First-principles data

Crystal	Symmetry	System	lab value	Theory	Computed band gap [eV]
rhombohedral Ga3Al2AsSb4	R3m, rhombohedral	[0001] axis strained by -2.4%, remaining dimensions unchanged	-	HSE06	0.23
rock-salt InAs	Fm-3m	-4.5% uniaxial strain along [110]	unstrained InAs (F-43m): band gap 0.35 eV (298 K)	optB88-vdW	0.00
Sr3AsClBr2	P4/mmm	-	-	HSEsol	2.15
rhombohedral KYSe2	R-3m, rhombohedral	-	-	PBEsol	1.79
tetragonal Cs2SeI4	I4/mmm, tetragonal	using the Cs2TeI4 cell parameters	-	HISS	2.98
orthorhombic Ga2AlPSb2	Imm2, orthorhombic	-	-	RS-DDH	0.74
monoclinic Sn6S2Se3Te	P2/m, monoclinic	-	-	mBEEF	0.00
hexagonal TaNiAs	P6_3/mmc, hexagonal	-	-	PBEsol	0.00